Computed values

Calculations on PuTh3Sr4N8 in R-3m, no. 166 with DFT-r2SCAN yield a calculated band gap with spin-orbit coupling of 0.48 eV.
With DFT-r2SCAN, we obtain for WAlGe in P3212 a calculated band gap with spin-orbit coupling of 0.00 eV.
Calculations on Np3PaRb4S8 in R-3m, no. 166 with r²SCAN+rVV10 yield a calculated band gap with spin-orbit coupling of 0.00 eV.
With DFT-HSE06, we obtain for Ba3SrC8O16 in P1, no. 1 a calculated band gap with spin-orbit coupling of 5.02 eV.
Calculations on Sc13Hf2 in P-1 with DFT-r2SCAN yield a calculated band gap with spin-orbit coupling of 0.00 eV.
With DFT-HSE06, we obtain for PtIrBa2N in P4/mmm, no. 123 a calculated band gap with spin-orbit coupling of 0.00 eV.
With DFT-r2SCAN, we obtain for Al3IrCa3Ge2 in P-62m, no. 189 a calculated band gap with spin-orbit coupling of 0.00 eV.
With DFT-HSE06, we obtain for SnY4GeC in Cmcm, no. 63 a calculated band gap with spin-orbit coupling of 0.00 eV.